Computed values

crystal & space group & case & functional & remark & result \\
\hline
Ba2 Cr1 F1 O3 & P4/nmm, tetragonal & (100) facet, slab thickness = 3.9 Å & DFT-PBEsol & - & γ_surf 0.76 J m⁻² \\
InAsS3 & Immm & - & DFT (LDA) & - & theoretical VBM–CBM gap 1.04 eV \\
C1 Ga1 La3 & C2/m, monoclinic & - & DFT-PBEsol & - & formation enthalpy -0.29 eV atom⁻¹ \\
Pt5Zn4Ga & P4/mmm & (101) surface, 8.4 Å film & DFT-r2SCAN & - & average nearest-neighbor distance 2.561 Å; slab thickness d between the centres of the outermost atoms 7.814 Å; shortest interatomic contact 2.484 Å \\
Mg1 Pd2 Pt5 & I4/mmm, tetragonal & (100) facet, slab thickness = 5.8 Å & DFT-r2SCAN & - & theoretical VBM–CBM gap 0.00 eV \\
C2 Ca1 Ru2 & I4/mmm, tetragonal & (100) facet, slab thickness = 3.8 Å & DFT-HSE06 & - & electronic density of states near the Fermi level (within about 0.2 eV) 0.386 states/eV per atom \\
Zn2SbNi3O8 & R-3m & - & DFT-HSE06 & not the ground state & electronic density of states near the Fermi level (within about 0.4 eV) 0.128 states/eV per atom; spin polarization near the Fermi level 100 %; maximum spin magnetic moment on a single atom 1.560 Bohr magnetons \\
L12 TiPd3 & - & tantalum substituting for titanium (TaTi), 1 out of 8 & DFT-HSE06 & doubtful & electronic density of states near the Fermi level (within about 0.4 eV) 0.708 states/eV per atom \\
Fe3 Hf2 Mo1 & R-3m, rhombohedral & - & PBEsol+DMFT & not the ground state & long-time d-shell moment in the paramagnet (maximum over sites) 0.798 Bohr magnetons; largest instantaneous d-shell moment m_inst 1.984 Bohr magnetons \\
Y6CoCu5 & C2/m & Ni substituting for Cu (site 2 of 3), 1 in 10 & BEEF-vdW & - & electronic density of states near the Fermi level (within about 0.4 eV) 0.760 states/eV per atom \\
Mo3 Ta3 W2 & Immm, orthorhombic & - & DFT-PBEsol & - & θD from elastic constants 367.3 K \\
Ir1 Nb1 Ta2 & P42/mmc, tetragonal & silver substituting for iridium (AgIr), 1 out of 8 & r2SCAN+D3(BJ) & - & substitution energy E_sub 3.10 eV \\